{"formula": "ordered In0.75Ga0.25P0.5As0.5", "sg": "P1, triclinic", "case": "lead replacing indium (site 2 of 3), 1/12 substitution", "xc": "DFT (PBE)", "a-axis lattice constant [Å]": 4.231, "lattice parameter b [Å]": 7.331, "unit-cell parameter c [Å]": 7.352, "mean dopant-site bond length (CN = 4) [Å]": 2.736, "ΔV_atom/V_atom [%]": 1.395}
{"formula": "Ga6AsP4N", "sg": "P1", "xc": "PBEsol+D3", "average volume per atom [Å³/atom]": 18.8}
{"formula": "alumotantite (AlTaO4)", "case": "(010)-oriented surface, 5.6 Å thick film", "xc": "DFT (PBE)", "ionisation energy [eV]": 7.46}
{"formula": "W3Mo5N8", "sg": "Cm", "case": "Mn substituting for W (site 1 of 3), 1 in 6", "xc": "DFT (PBE)", "remark": "doubtful", "substitutional energy [eV]": 0.08}
{"formula": "ordered Si1.5Ge0.5C", "sg": "P21, monoclinic", "case": "phosphorus replacing carbon (site 1 of 2), 1/8 substitution", "xc": "DFT (PBEsol)", "remark": "doubtful", "net spin magnetization integrated over the cell [μB]": 0.091, "largest on-site spin moment [μB]": 0.001}
{"formula": "Sr4Hf2ZrSnO12", "sg": "P2/m, monoclinic", "xc": "DFT (PBE)", "theoretical band-gap energy [eV]": 4.22}
{"formula": "ordered Sn0.5Ge0.5", "sg": "Pmma, orthorhombic", "case": "neutral tin antisite on the germanium site, cell size N_atoms = 32", "xc": "DFT (PBE)", "electronic density of states near the Fermi level (within about 0.4 eV) [states/eV per atom]": 0.126}
{"formula": "MoSSe", "sg": "P63mc, hexagonal", "case": "2D sheet, 2-layer stack", "xc": "PBE+D3(BJ)", "mean nearest-neighbour (NN) spacing [Å]": 2.446, "vertical height h between the lowest and highest atoms [Å]": 9.466, "mean layer spacing [Å]": 6.221}
{"formula": "Li4NH", "case": "film, in (001) orientation,, about 10 Å thick, with copper in place of the outermost lithium", "xc": "BLYP", "ionisation energy [eV]": 4.18}
{"formula": "ferroelectric orthorhombic HfO2 (100)", "case": "10.5 Å thick film", "measured": "HfO2 (phase not stated): electron affinity = 2.5 eV", "xc": "r2SCAN meta-GGA", "electron affinity [eV]": 2.85}
{"formula": "SrF2", "case": "(111) film, about 10 Å thick, with Cl for the outermost F", "xc": "HSE06 hybrid DFT", "theoretical E_g (direct) [eV]": 6.791}
{"formula": "AgCu5Sn2", "sg": "Amm2, orthorhombic", "case": "gold replacing copper (site 1 of 3), 10% Au doping", "xc": "DFT (PBE)", "electronic density of states near the Fermi level (within about 0.4 eV) [states/eV per atom]": 0.273}
{"formula": "ε-Cu3Sn", "sg": "Pmmn", "case": "(100) surface, 8.5 Å film", "xc": "DFT (PBE)", "remark": "doubtful", "electronic density of states near the Fermi level (within about 0.2 eV) [states/eV per atom]": 0.277}
{"formula": "NiFe", "sg": "R-3m", "case": "(10-10) surface, 4.4 Å film", "xc": "DFT-LDA", "magnetization M [μ_B/atom]": 1.77}
{"formula": "Pt3S2Se4", "sg": "P-3m1, trigonal", "case": "neutral selenium vacancy (site 2 of 2), cell size N_atoms = 36", "xc": "PBE+D3(BJ)", "electronic density of states near the Fermi level (within about 0.4 eV) [states/eV per atom]": 0.257}
{"formula": "LiRh", "sg": "P-6m2, hexagonal", "xc": "DFT (PBEsol)", "average volume per atom [Å³/atom]": 13.1}
{"formula": "Co (111)", "sg": "Fd-3m, cubic", "case": "5.6 Å thick film", "xc": "DFT (PBE)", "electronic density of states near the Fermi level (within about 0.2 eV) [states/eV per atom]": 1.367, "spin polarization ratio near the Fermi energy [%]": -72.73, "largest on-site spin moment [μB]": 1.856}
{"formula": "Hg3S2Te", "sg": "P3m1", "xc": "r2SCAN meta-GGA", "average volume per atom [Å³/atom]": 29.0}
{"formula": "BiSbO4", "sg": "Cmmm, orthorhombic", "case": "neutral oxygen vacancy (3-fold site), relative to the pure elements, supercell of 24 atoms", "xc": "AM05", "remark": "doubtful: it includes the strain energy of another functional's geometry", "defect formation energy [eV]": 1.59}
{"formula": "TiIrSi2", "sg": "P21/m, monoclinic", "xc": "DFT (PBEsol)", "average volume per atom [Å³/atom]": 14.0}
{"formula": "sinoite (Si2N2O)", "case": "(110)-oriented surface, 18.8 Å thick film", "xc": "DFT (PBEsol)", "ionisation energy [eV]": 6.76}
{"formula": "Cd3SSeTe", "sg": "P3m1", "case": "Bi substituting for Te, under -1.5% of biaxial strain in the (0001) plane (on the ordered crystal's own axes), 1 in 4", "xc": "r2SCAN+rVV10", "remark": "doubtful: the moment doesn't fit the electron count, so bands are partly filled on this k-mesh", "net spin magnetization integrated over the cell [μB]": 0.667, "largest on-site spin moment [μB]": 0.203}
{"formula": "HfSiC2", "sg": "P63mc, hexagonal", "case": "antimony replacing silicon, ε_biaxial = +0.8%, strain plane (0001) in the ordered-cell basis, doping level 1/8", "xc": "WC", "remark": "doubtful: it includes the strain energy of another functional's geometry", "substitutional energy [eV]": 2.65}
{"formula": "MgBi", "sg": "P-6m2, hexagonal", "case": "indium replacing bismuth, doped at 1 in 18, biaxially strained by +1% in the (0001) plane", "xc": "DFT (PBEsol)", "remark": "doubtful", "substitutional energy [eV]": -0.05}
{"formula": "YTaO4", "sg": "P21, monoclinic", "measured": "YTaO4 (phase not stated): optical gap = 5.1 eV (absorbance spectrum)", "xc": "DFT (PBEsol)", "theoretical largest gap near E_F [eV]": 3.147, "theoretical E_gap (HOMO-LUMO) [eV]": 3.147}
{"formula": "Ti3InO6", "sg": "R3, rhombohedral", "xc": "DFT (PBE)", "formation enthalpy [eV atom⁻¹]": -2.47}
{"formula": "rock-salt InN (110)", "sg": "Fm-3m, cubic", "case": "16.5 Å thick film", "measured": "bulk InN (phase not stated): band gap = 0.7 eV (approximate, revised value)", "xc": "PBE+D4", "theoretical band-gap energy [eV]": 0.00}
{"formula": "ordered CdSe0.8Te0.2", "sg": "I-4m2, tetragonal", "xc": "bond-order (force field)", "lowest Γ-point phonon frequency excluding acoustic modes (imaginary reported as negative) [cm^-1]": 42.45}
{"formula": "Pt2InAs (100)", "sg": "Pmn21, orthorhombic", "case": "5.6 Å thick film", "xc": "DFT (PBEsol)", "surface energy [J m⁻²]": 1.26}
{"formula": "ordered Sn0.5Si0.5", "sg": "Cmc21, orthorhombic", "xc": "r2SCAN meta-GGA", "maximum zone-centre phonon frequency ω_max of the modelled cell [cm^-1]": 348.8}
{"formula": "Ti5Ga4", "sg": "P63/mcm, hexagonal", "case": "lead replacing gallium (9-fold site), 1/16 substitution", "xc": "r2SCAN+rVV10", "electronic density of states near the Fermi level (within about 0.4 eV) [states/eV per atom]": 0.922}
{"formula": "ordered Sb2Se0.5Te2.5", "sg": "Cm, monoclinic", "xc": "DFT (PBE)", "remark": "without LO-TO splitting", "highest Γ-point phonon frequency [cm^-1]": 170}